First-principles data

| formula | symmetry | case | experimental value | method | remark | result |
|---|---|---|---|---|---|---|
| Ti2PdNi3Al2 | P-4m2 | +3% shear strain between [001] and [100] | - | PET-OMat-S (machine-learned potential) | without LO-TO splitting | maximum zone-center phonon frequency (no LO-TO splitting) 337 cm-1 |
| Ca₂RbCsAs₂ | P4mm | - | - | DFT (LDA) | - | ΔH_f -1.01 eV atom⁻¹ |
| Ca₂BaS₃ | Immm | - | - | PET-OMat-S (machine-learned potential) | - | atomic volume 28.0 Å³/atom |
| Ga₂Ag₂SeSTe₂ | C2 | +1% (001) biaxial strain | - | PBE0+SOC | - | minimum optical phonon frequency ω_min at the Γ point (imaginary modes negative) 30.01 cm-1 |
| polar orthorhombic hafnium oxide | Pca2₁ | - | HfO2 (phase not stated): band gap 5.8 eV | r2SCAN0 | - | computed band gap E_g 7.18 eV |
| tantalum diarsenide (TaAs₂) | P1̄ | - | - | SOGGA | - | computed band gap E_g 0.00 eV |
| CuNaSe | Cmcm | under 6 GPa pressure | - | DFT (r2SCAN) | - | minimum optical phonon frequency ω_min at the Γ point (imaginary modes negative) 52.68 cm-1; mean clamped-ion dielectric constant 6.602; directionally averaged long-wavelength refractive index 2.569 |
| KSiO₂H | Cmcm | - | - | GW (G0W0 from r2SCAN) | - | computed smallest direct gap 7.972 eV |
| BiIr₂Ti₂Sb | P4̄m2 | - | - | DFT (LDA) | - | computed band gap E_g 0.77 eV |
| Al₃ScN₄ | Amm2 | +1% (010) biaxial strain | - | hybrid DFT (HSE06) | - | computed smallest direct gap 4.386 eV |
| Cu₄Hg | I4/m | - | - | r2SCAN+SOC | - | computed band gap E_g 0.00 eV |
| Zn₂Cd₂MgTe₅ | I4̄m2 | - | - | DFT (PBEsol) | - | bulk modulus B_0 43 GPa |
| ZnMgO₂ | Pmmn | +1% (100) biaxial strain | - | DFT (r2SCAN) | - | unit-cell edge length a 2.984 Å; lattice parameter b 4.274 Å; length of lattice vector c 6.048 Å; density 5.239 g cm⁻³; average nearest-neighbor distance 2.109 Å; shortest Mg–neighbor distance in the first coordination shell 2.099 Å |
| GaAuAg₂F₆ | C2/m | - | - | hybrid DFT (HSE06) | doubtful | hole effective mass m_h* harmonically averaged over directions 2.623 m₀ |
| SiGe | Imm2 | - | - | DFT (r2SCAN) | - | atomic volume 21.3 Å³/atom |
| ZrPd | P4/nmm | - | - | hybrid DFT (HSE06) | - | N(E) within ~0.2 eV of E_F 0.530 states/eV per atom; modulus of rigidity (Hill average) 53.27 GPa; Young's modulus E in the Hill approximation 140.8 GPa; second-order elastic constant C11 174.0 GPa; second-order elastic constant C12 122.1 GPa; second-order elastic constant C13 99.04 GPa |
| Zn₃BeTe₄ | R3m | strained +6.75% in shear between [11̄00] and [0001] | - | HISS+SOC | - | computed smallest direct gap 2.541 eV |
| ScLaSe₂ | R3m | lattice fixed to that of YScSe₂ | - | mBEEF | - | computed band gap E_g 0.00 eV |
| Au₅Nb | Cmmm | - | - | mBEEF | - | computed band gap E_g 0.00 eV |
| Ga₄BP₅ | I4̄ | - | - | AM05 | - | hole effective mass m_h* harmonically averaged over directions 0.241 m₀ |
| InNaMg₂Se₄ | Cm | lattice fixed to that of Mg₂AgInSe₄ | - | DFT (r2SCAN) | - | computed band gap E_g 1.59 eV |
| CdHgZn6Se8 | P3m1 | - | - | PET-MAD-S 1.6 (machine-learned potential) | - | second-order elastic constant C44 19.92 GPa; Poisson's ratio (Hill) 0.314; longitudinal sound velocity v_l (polycrystalline) 3.927 km/s; v_t (polycrystal) 2.047 km/s; θ_D^el 235.5 K |
| AgPdSn | R-3m | - | - | hybrid DFT (HSE06) | doubtful: it includes the strain energy of another functional's geometry | ΔH_f -0.30 eV atom⁻¹ |
| Y2Cu2Zn | Immm | - | - | hybrid DFT (HSE06) | - | N(E) within ~0.2 eV of E_F 0.598 states/eV per atom |